Within ωB97M(2)//PBE0-D3(BJ), the gas-phase reaction MoCl5(hmds) → MoCl5 + hmds (hmds: bis(trimethylsilyl)amido) (remark: not checked against measurements; far from the other functionals) is found to have a bond dissociation enthalpy (BDE) at 298 K of 180.5 kJ/mol. Within r2SCAN-D4//PBE0-D3(BJ), the gas-phase reaction Ge(iPr-fmd)2 → Ge(iPr-fmd) + iPr-fmd (iPr-fmd: N,N'-diisopropylformamidinato) (remark: not checked against measurements) is found to have a bond dissociation enthalpy (BDE) at 298 K of 278.5 kJ/mol. the gas-phase reaction Zr(NCO)(OMe)3 → Zr(OMe)3 + NCO was studied in ωB97M-V//PBE0-D3(BJ) (remark: not checked against measurements), where its bond dissociation enthalpy (BDE) at 298 K equals 505.4 kJ/mol, its Gibbs energy change on reaction at 298 K and 1 bar equals 452 kJ/mol, its Gibbs energy change on reaction at 500 K and 1 bar equals 413 kJ/mol and its Gibbs energy change on reaction at 700 K and 1 bar equals 374 kJ/mol. Within ωB97M-V//PBE0-D3(BJ), the gas-phase reaction TaO(OMe)3 → TaO(OMe)2 + OMe (remark: not checked against measurements) is found to have a bond dissociation enthalpy (BDE) at 298 K of 471.0 kJ/mol, a Gibbs energy change on reaction at 298 K and 1 bar of 416 kJ/mol, a Gibbs energy change on reaction at 500 K and 1 bar of 377 kJ/mol and a Gibbs energy change on reaction at 700 K and 1 bar of 338 kJ/mol.